crystal & symmetry & case & method & remark & result \\
\hline
wurtzite GaN & P63mc & Cu on Ga's site, net spin 3 μB at charge +1 and 2 μB at charge 0 & DD-r2SCAN + one-dimensional multiphonon theory with HSE06 coupling & near or past the s-wave limit, so it only shows fast capture; such values missed their lab check badly, and real capture can be far faster & direct multiphonon-emission cross section for valence-band hole capture at 300 K, q = 0 6.8e-15 cm² \\
monoclinic HfO2 & P21/c & Bi on Hf's site, net spin 0 μB at charge +1 and 1 μB at charge 0 & HSE06 + one-dimensional multiphonon theory & one charge is never the lowest (negative U); the host also self-traps holes; other routes probably dominate; depends on where the coupling is taken; such values missed their lab check badly, and real capture can be far faster & direct multiphonon-emission cross section for valence-band hole capture at 300 K, q = 0 9.9e-20 cm²; direct multiphonon-emission cross section for valence-band hole capture at 150 K, q = 0 6.4e-20 cm²; direct multiphonon-emission cross section for valence-band hole capture at 450 K, q = 0 2.2e-19 cm²; hole capture coefficient C_p at 300 K by direct multiphonon capture, initial charge state 0 6.5e-13 cm³/s; E_a of the hole-capture cross-section σ_p(T) around 300 K (initial charge state q = 0) 0.04 eV \\
zinc-blende indium phosphide & - & P vacancy (V_P), overall spin moment 1 μB when the defect charge is 0, 0 μB when it is -1 & r2SCAN + one-dimensional multiphonon theory with HSE06 coupling & one charge is never the lowest (negative U); other routes probably dominate; such values missed their lab check badly, and real capture can be far faster & direct multiphonon electron capture cross-section at 300 K, charge state 0 1.9e-17 cm² \\
IGZO (InGaZnO4) & P2/m & substitutional P impurity at the O site (P_O), cations ordered, O site, first shell of 3 In + 1 Zn with mean distance 2.12 Å, m_tot = 0 μB at q = +7 and 1 μB at q = +6, metastable (not lowest-energy) state at q = +7 & HSE06 + one-dimensional multiphonon theory & it has rearranged away from the named sites; one charge is never the lowest (negative U); an unsure charge correction; one vibration describes it poorly; from an extrapolated curve; near or past the s-wave limit, so it only shows fast capture; such values missed their lab check badly, and real capture can be far faster & direct multiphonon electron capture cross-section at 300 K, charge state +7 2.9e-13 cm²; direct multiphonon electron capture cross-section at 150 K, charge state +7 1.1e-13 cm²; direct multiphonon electron capture cross-section at 450 K, charge state +7 5.7e-13 cm²; electron capture coefficient C_n at 300 K by direct multiphonon capture, initial charge state +7 6.9e-06 cm³/s; activation energy of the electron capture cross-section near 300 K, charge state +7 0.04 eV \\
diamond cubic silicon & - & substitutional Fe impurity (Fe_Si), overall spin moment 3 μB when the defect charge is +1, 4 μB when it is 0 & HSE06 + one-dimensional multiphonon theory & the spin is unsure; the carrier changes its orbital on the way; from an extrapolated curve; such values missed their lab check badly, and real capture can be far faster & direct multiphonon-emission cross section for valence-band hole capture at 300 K, q = 0 4.1e-14 cm²; direct multiphonon-emission cross section for valence-band hole capture at 150 K, q = 0 6.1e-14 cm²; direct multiphonon-emission cross section for valence-band hole capture at 450 K, q = 0 3.1e-14 cm²; hole capture coefficient C_p at 300 K by direct multiphonon capture, initial charge state 0 6.4e-07 cm³/s; E_a of the hole-capture cross-section σ_p(T) around 300 K (initial charge state q = 0) -0.02 eV \\
CuAu-I ordered InGaAs2 & P-4m2 & Ir on Ga's site, net spin 0 μB at charge +2 and 1 μB at charge +1 & HSE06 + one-dimensional multiphonon theory & from an extrapolated curve; other routes probably dominate; such values missed their lab check badly, and real capture can be far faster & direct multiphonon electron capture cross-section at 300 K, charge state +2 1e-20 cm²; direct multiphonon electron capture cross-section at 150 K, charge state +2 6.9e-23 cm²; direct multiphonon electron capture cross-section at 450 K, charge state +2 1.1e-19 cm²; electron capture coefficient C_n at 300 K by direct multiphonon capture, initial charge state +2 6.2e-13 cm³/s; activation energy of the electron capture cross-section near 300 K, charge state +2 0.17 eV \\
alpha-quartz silica & P3221 & O self-interstitial (O_i), spin magnetic moments of 1 and 0 μB in charge states -1 and -2, respectively, metastable in charge state -1 & HSE06 + one-dimensional multiphonon theory & from an extrapolated curve; other routes probably dominate; such values missed their lab check badly, and real capture can be far faster & direct multiphonon-emission cross section for valence-band hole capture at 300 K, q = -2 5e-23 cm²; direct multiphonon-emission cross section for valence-band hole capture at 150 K, q = -2 7.4e-24 cm²; direct multiphonon-emission cross section for valence-band hole capture at 450 K, q = -2 4.8e-22 cm²; hole capture coefficient C_p at 300 K by direct multiphonon capture, initial charge state -2 2.8e-16 cm³/s; E_a of the hole-capture cross-section σ_p(T) around 300 K (initial charge state q = -2) 0.12 eV \\
4H-SiC & P63mc & Mn on Si's site, on the hexagonal site of Si, net spin 4 μB at charge -1 and 5 μB at charge -2 & r2SCAN + one-dimensional multiphonon theory with HSE06 coupling & from an extrapolated curve; other routes probably dominate; such values missed their lab check badly, and real capture can be far faster & direct multiphonon-emission cross section for valence-band hole capture at 300 K, q = -2 2.3e-23 cm² \\
beta-gallium oxide & C2/m & O vacancy adjacent to H in an interstitial position (V_O–H_i), 3-fold Ga-coordinated O site, mean distance 1.91 Å, total magnetic moment 1 μB for q = +2 and 0 μB for q = +1, metastable configuration for q = +2 & HSE06 + one-dimensional multiphonon theory & one charge is never the lowest (negative U); the pair isn't bound at some charges; the host also self-traps holes; from an extrapolated curve; the repulsion is overstated; such values missed their lab check badly, and real capture can be far faster & direct multiphonon-emission cross section for valence-band hole capture at 300 K, q = +1 6.7e-24 cm²; direct multiphonon-emission cross section for valence-band hole capture at 450 K, q = +1 5.1e-22 cm²; hole capture coefficient C_p at 300 K by direct multiphonon capture, initial charge state +1 4e-17 cm³/s; E_a of the hole-capture cross-section σ_p(T) around 300 K (initial charge state q = +1) 0.31 eV \\
beta-silicon nitride & - & Rh in an interstitial position (Rh_i), overall spin moment 1 μB when the defect charge is -2, 0 μB when it is -3 & HSE06 + one-dimensional multiphonon theory & one charge is never the lowest (negative U); the same atoms are lower as another defect; the repulsion is overstated; such values missed their lab check badly, and real capture can be far faster & direct multiphonon electron capture cross-section at 300 K, charge state -2 1.2e-19 cm²; direct multiphonon electron capture cross-section at 150 K, charge state -2 3.7e-21 cm²; direct multiphonon electron capture cross-section at 450 K, charge state -2 5.5e-19 cm²; electron capture coefficient C_n at 300 K by direct multiphonon capture, initial charge state -2 1.6e-12 cm³/s; activation energy of the electron capture cross-section near 300 K, charge state -2 0.11 eV \\
bixbyite indium oxide & - & substitutional Ga impurity at the In site (Ga_In), In site with 6 O ligands, mean bond length 2.18 Å, net spin moment 1 μB when the charge is +1 and 0 μB when it is 0 & DD-r2SCAN + one-dimensional multiphonon theory with HSE06 coupling & the host also self-traps holes; from an extrapolated curve; such values missed their lab check badly, and real capture can be far faster & direct multiphonon-emission cross section for valence-band hole capture at 300 K, q = 0 4.7e-15 cm² \\
α-alumina & - & substitutional P impurity at the O site (P_O), spin magnetic moments of 1 and 0 μB in charge states +2 and +1, respectively, metastable in charge state +1 & r2SCAN + one-dimensional multiphonon theory with HSE06 coupling & one charge is never the lowest (negative U); depends on where the coupling is taken; such values missed their lab check badly, and real capture can be far faster & direct multiphonon-emission cross section for valence-band hole capture at 300 K, q = +1 8.1e-20 cm² \\